Simulation summary

beta-N4Si3 (P6_3/m, No. 176), H–O defect pair (H_i–O_i), charge 0, spin 1/2, about C1 symmetry, nucleus: Si with 4 N at 1.72 to 1.76 Å, 2.82 Å from the atom with the most spin by r²SCAN on HSE06 geometries (remark: this charge is never the stable one; the isotropic part lacks core polarization) → isotropic ²⁹Si hyperfine coupling a 8.65 MHz, axial ²⁹Si hyperfine coupling b (A∥ = a + 2b) -0.88 MHz
Si, Fe interstitial, charge 0, spin 1, about Td symmetry, nucleus: Si with 4 Si at 2.34 to 2.36 Å, 4.74 Å from the atom with the most spin, mean of 4 alike by PBEsol on HSE06 geometries (remark: the isotropic part lacks core polarization) → isotropic ²⁹Si hyperfine coupling a 4.00 MHz, axial ²⁹Si hyperfine coupling b (A∥ = a + 2b) -0.42 MHz
alpha-quartz O2Si (P3_221, No. 154), Hf–H defect pair (Hf_Si–H_i), charge 0, spin 1/2, about C1 symmetry, nucleus: Si with 4 O at 1.60 to 1.62 Å, 3.7 Å from the atom with the most spin by DD-PBE0 on HSE06 geometries (remark: this charge is never the stable one; the isotropic part lacks core polarization) → isotropic ²⁹Si hyperfine coupling a -5.37 MHz, axial ²⁹Si hyperfine coupling b (A∥ = a + 2b) -0.80 MHz
4H-CSi, vacancy–F defect pair (V_Si–F_i), 4H polytype, charge -2, spin 1/2, on the quasi-cubic site of Si, about Cs symmetry, nucleus: Si with 4 C at 1.86 to 1.89 Å, 4.55 Å from the atom with the most spin, mean of 2 alike by r²SCAN on HSE06 geometries (remark: rough, as it's sensitive to the k-mesh; the isotropic part lacks core polarization) → isotropic ²⁹Si hyperfine coupling a -2.71 MHz, axial ²⁹Si hyperfine coupling b (A∥ = a + 2b) -1.70 MHz